We ran r²SCAN on RuTiO3 (R-3) and found that its lattice constant a is 5.265 Å and its lattice constant c is 12.98 Å.